When the gas-phase dissociation RuCl2(CO)⁻ → RuCl(CO) + Cl⁻ is calculated with ωB97M-V//ωB97X-D3(BJ) (remark: not checked against measurements; a ground state's spin is unsure), the dissociation energy at 0 K is 2.97 eV.

When the gas-phase dissociation Hf(OMe)4(CO)⁺ → Hf(OMe)3(CO) + OCH3⁺ (rearranged) is calculated with ωB97M-V//ωB97X-D3(BJ) (remark: not checked against measurements), the dissociation energy at 0 K is 3.00 eV.

We ran ωB97M-V//ωB97X-D3(BJ) on the gas-phase dissociation GaMe2Ph⁻ → GaMe2⁻ + Ph (remark: not checked against measurements) and found that its dissociation energy at 0 K is 2.83 eV.

When the gas-phase dissociation SbCl2(NHMe)⁺ → SbCl2 + NHMe⁺ (rearranged) is calculated with ωB97M-V//ωB97X-D3(BJ) (remark: not checked against measurements; the ion is at best metastable), the dissociation energy at 0 K is -0.10 eV.